Ga2AlInO6 (space group R3) (-1% biaxial strain in the (0001) plane) was studied in GLLB-SC, where its computed minimum direct band gap equals 4.776 eV.
Within LDA, Sr2N (space group R-3m) is found to have an E_f of -1.02 eV per atom.
A free-standing 2D crystal of HAlO₂ (+2.4% uniaxial strain in its plane, at right angles to a shortest lattice vector) was studied in PBEsol (remark: doubtful), where its shortest O nearest-neighbour distance equals 0.974 angstrom.
A sheet of Sb3GaSe4Te2 was studied in WC, where its computed energy band gap equals 0.42 eV.
Within MACE-MPA-0 (machine-learned potential), FeNi₃S₈ (space group R3̄) is found to have an E_f of -0.31 eV per atom.
Experimentally, NiGa (Pm-3m) has a = 2.879 Å (β, CsCl type). B2 NiGa (space group Pm3̄m) was studied in PBEsol, where its lattice constant a equals 2.873 angstrom, its mass density equals 8.993 g/cc and its average nearest-neighbour interatomic distance equals 2.488 angstrom.
zinc-blende HgSe (space group F4̄3m) (+0.75% biaxial strain in the (001) plane) was studied in r²SCAN+SOC, where its energy relative to the unstrained structure equals 0.343 meV per atom and its mean in-plane stress σ∥ (positive = tensile) equals 0.261 GPa.
K2NbBiO6 (space group Fm-3m) was studied in PBE, where its mass density equals 5.642 g/cc, its average nearest-neighbour interatomic distance equals 2.192 angstrom, its lattice constant a equals 8.245 angstrom and its mean bond length between the K site and its 3 nearest neighbours equals 2.916 angstrom.
SrLa (space group Cmmm) (on the lattice of SrEu) was studied in r²SCAN, where its computed energy band gap equals 0.00 eV.
Within HSE06@PBE, a free-standing 2D crystal of BiSb₃Te₆ is found to have an EA of 4.21 eV.
Within r²SCAN, VZn₃ (space group Pm3̄m) is found to have a density of states within about 0.2 eV of the Fermi energy of 0.460 states/eV per atom and a mean carrier speed at the Fermi energy of 3.877 10⁵ m/s.
ordered Sc₀.₅Al₀.₅N (space group P4/mmm) (+1% uniaxial strain along [100]) was studied in PBEsol, where its cell parameter along the c axis equals 4.298 angstrom, its mass density equals 4.153 g/cc, its average nearest-neighbour interatomic distance equals 2.149 angstrom, its shortest Al nearest-neighbour distance equals 2.149 angstrom, its largest Al–ligand distance in the first coordination shell equals 2.156 angstrom and its mean strain normal to the load axis equals -0.176 %.
Within LDA+U, ScBa2Cu3O7 (space group Pmmm) (remark: doubtful) is found to have a density of states within about 0.4 eV of the Fermi energy of 0.263 states/eV per atom.
Within PBEsol, Sr2PbZrO6 (space group P4/mmm) is found to have an E_f of -2.53 eV per atom.
Within PBE, ordered Ga₀.₂Al₀.₈P (space group I4̄m2) (-1% biaxial strain in the (001) plane) is found to have a cell volume per atom of 20.6 Å^3/atom.
LaBiGa₂O₆ (space group P3̄m1) was studied in SevenNet-0 (machine-learned potential), where its cell volume per atom equals 14.2 Å^3/atom.
Within GFN1-xTB (tight binding), GaAlP2 (space group P3m1) (+0.8% uniaxial strain along [0001]) is found to have an energy relative to the unstrained structure of 0.576 meV per atom and a uniaxial stress (tension positive) of 1.044 GPa.
AuAg₈In₂Sb (space group Amm2) (+1.6% biaxial strain in the (001) plane, other dimensions held) was studied in MACE-MPA-0 (machine-learned potential), where its energy relative to the unstrained structure equals 4.485 meV per atom and its mean in-plane stress σ∥ (positive = tensile) equals 2.187 GPa.
Ta₂Al₃C₄ (space group P6₃/mmc) (+2% uniaxial strain along [1-100]) was studied in r²SCAN, where its lattice constant a equals 3.327 angstrom, its cell parameter along the c axis equals 21.39 angstrom, its mass density equals 8.052 g/cc, its average nearest-neighbour interatomic distance equals 2.056 angstrom, its shortest Ta nearest-neighbour distance equals 2.208 angstrom and its largest Ta–ligand distance in the first coordination shell equals 2.492 angstrom.
CuSnO₂ (space group P4mm) was studied in PBE+D3(BJ), where its E_f equals -0.76 eV per atom.
A free-standing 2D crystal of ordered GaSe₀.₅S₀.₅ was studied in LDA, where its min. optical phonon freq. at Γ (imag. as negative) equals 61.62 cm-1.
Within PW91, InNiO3 (space group P63/mmc) (remark: doubtful) is found to have a density of states within about 0.2 eV of the Fermi energy of 0.480 states/eV per atom.
Within HSEsol, Hf₃S₄Se₂ (space group P3̄m1) (+2.25% shear strain between [0001] and [1-100]) is found to have a computed energy band gap of 0.71 eV.
Within PBE+D3(BJ), ScAuH₂F₂ (space group R3m) is found to have a mass density of 5.765 g/cc, an average nearest-neighbour interatomic distance of 1.929 angstrom, a lattice constant a of 3.303 angstrom, a cell parameter along the c axis of 25.78 angstrom and a mean bond length between the Sc site and its 7 nearest neighbours of 2.017 angstrom.